Computed values

Co4Pd5In (P4/mmm) / DFT-r2SCAN / bulk modulus: 166 GPa
Zn<sub>2</sub>BaCs<sub>2</sub>Te<sub>4</sub> (No. 12) / DFT-r2SCAN / bulk modulus: 16 GPa
AlIn<sub>4</sub>Sb<sub>4</sub>As (No. 160) / MACE-MPA-0 (machine-learned potential) / bulk modulus: 44 GPa
Pt<sub>3</sub>Si (No. 221) / MACE-MPA-0 (machine-learned potential) / bulk modulus: 253 GPa
Mg<sub>4</sub>Sr<sub>4</sub>Ba (No. 139) / DFT-PBEsol / bulk modulus: 18 GPa
Al<sub>5</sub>Ni<sub>2</sub>Ru<sub>3</sub> (No. 10) / PET-OMat-S (machine-learned potential) / bulk modulus: 178 GPa
Sn<sub>2</sub>Zn<sub>2</sub>Au<sub>2</sub>Sc<sub>3</sub> (No. 8) / SevenNet-0 (machine-learned potential) / bulk modulus: 77 GPa
Ni<sub>6</sub>Mn (No. 12) / SevenNet-l3i5 (machine-learned potential) / bulk modulus: 187 GPa
GaMnV (No. 107) / DFT-PBEsol / bulk modulus: 200 GPa
Au<sub>2</sub>MgCa<sub>2</sub> (No. 71) / DFT-HSE06 / bulk modulus: 49 GPa
NiFr<sub>2</sub>H<sub>4</sub> (No. 139), fixed Fr<sub>2</sub>PtH<sub>4</sub> cell / DFT-r2SCAN / bulk modulus: 10 GPa
PtNi<sub>4</sub>Co<sub>3</sub> (No. 10) / PET-OMat-S (machine-learned potential) / bulk modulus: 186 GPa
CrOF2 (P4/mmm) / DFT-PBEsol (remark: not the ground state) / bulk modulus: 147 GPa
Zr2CoNiBi2 (P-4m2) / DFT-r2SCAN / bulk modulus: 123 GPa
PbZrMg<sub>2</sub>O<sub>6</sub> (No. 146) / DFT-PBEsol / bulk modulus: 143 GPa
BiZnSbO (P4/nmm) / MACE-MPA-0 (machine-learned potential) / bulk modulus: 75 GPa